DFT results

hexagonal ordered Rb0.5K0.5ScS2 (P-6m2) by DFT (PBEsol) (remark: without LO-TO splitting) -> highest-frequency Γ mode without LO–TO splitting 365 cm-1
tetragonal Pb6ZnTe7 (I4/mmm) by DFT (PBEsol) (remark: without LO-TO splitting) -> highest-frequency Γ mode without LO–TO splitting 150 cm-1
tetragonal In3GaAl2P6 (P-4m2) by DFT (PBEsol) (remark: without LO-TO splitting) -> highest-frequency Γ mode without LO–TO splitting 436 cm-1
tetragonal ordered CaSe0.8Te0.2 (I4/m), biaxial ε∥ = -3%, (001) plane by r2SCAN+D3(BJ)-ATM (remark: without LO-TO splitting) -> highest-frequency Γ mode without LO–TO splitting 249 cm-1